Simulation summary

Task: estimate the Stillinger-Weber (force field) result for a two-dimensional structure of W3S5Te (+0.75% biaxial strain in its plane).
Answer: E_strained − E_unstrained 1.445 meV atom⁻¹ and mean in-plane stress (σxx + σyy)/2 (negative in compression) 1.028 N/m

Q: What does DFT (PBEsol) give for Sn2LaKO6 (No. 38) (on the lattice of KLaTi2O6)?
A: The average high-frequency dielectric constant is 4.166 and the isotropically averaged refractive index n(λ → ∞) is 2.041.

Task: estimate the DFT (PBEsol) result for B2PN (No. 115) (remark: doubtful: the gap is so narrow that the bands may be inverted).
Answer: CBM effective mass 0.23 m_0

Task: estimate the MACE-MPA-0 (machine-learned potential) result for Cu2HfSc (No. 123) (-0.5% uniaxial strain along [100]).
Answer: cell volume per atom 17.1 Å³ per atom

Q: What does PBE+U give for GaMnKF6 (No. 74)?
A: The enthalpy of formation is -3.01 eV atom⁻¹.

Task: estimate the PET-OMat-S (machine-learned potential) result for CuCrS2 (R3m).
Answer: softest optical mode frequency at q = 0 (negative if unstable) 86.76 cm^-1

Task: estimate the PET-OMat-S (machine-learned potential) result for Ti2Hf2C3N (No. 166) (+2% biaxial strain in the (0001) plane).
Answer: E_strained − E_unstrained 13.90 meV atom⁻¹ and avg. in-plane stress (+ = tension) 9.692 GPa

Task: estimate the DFT (PBEsol) result for TiMoN2 (P63/mmc) (at 16 GPa).
Answer: density of states within about 0.2 eV of the Fermi energy 0.575 states/eV per atom